Calculated properties

Co4Y3Ge4 in Immm, #71
functional: DFT-r2SCAN
ρλ figure of merit along the worst transport axis: 72.3 ×10⁻¹⁶ Ω m²

Ba6Y2Fe4O15 in P2/c
functional: r2SCAN+U
G: 45.4 GPa
Young's modulus: 117 GPa
Poisson ratio (ν): 0.29
crystal density: 5.47 g/cm³
bulk modulus of elasticity: 92.9 GPa
A^U: 0.13

Cs3RuF6 in C2/m
functional: DFT-r2SCAN
V/N: 21.6 Å³ per atom

Ta2VS6 in C2/m
functional: r2SCAN+rVV10
mean Bader basin volume V_Bader of Ta: 11.8 Å³
mean Bader basin volume V_Bader of V: 9.6 Å³
mean Bader basin volume V_Bader of S: 24.5 Å³

GdAg3Br6 in C2
functional: r2SCAN+rVV10
zz component of the Gd electric-field-gradient tensor in its principal axis system: 1.70 ×10²¹ V/m²
asymmetry parameter of the electric field gradient at Gd: 0.36
magnitude of C_Q(Gd): 52.2 MHz
frequency of the uppermost Gd NQR line: 26.7 MHz

CsZrPS5 in P-1
functional: r2SCAN+rVV10
effective hole mass 23° away from the [011] direction: 2.4 mₑ
effective hole mass 5° away from the [11−1] direction: 3.0 mₑ
effective hole mass 26° away from the [101] direction: 5.8 mₑ

C18H10S2 in P2_1/c, #14
functional: r2SCAN+rVV10 shifted to the HSE06 gap
long-wavelength index of refraction: 2.07
high-frequency relative permittivity: 4.28
index of refraction n for 589 nm light: 2.21
birefringence Δn at long wavelengths: 0.701
birefringence value (Δn) at λ = 589 nm: 0.882
Abbe no.: 8.9

ZnVP2O7 in P-1
functional: r2SCAN+U
stiffness coefficient c44: 55.2 GPa
stiffness coefficient c55: 43.5 GPa
stiffness coefficient c66: 46.9 GPa
stiffness coefficient c14: -23.0 GPa
stiffness coefficient c15: 33.9 GPa
stiffness coefficient c16: -1.3 GPa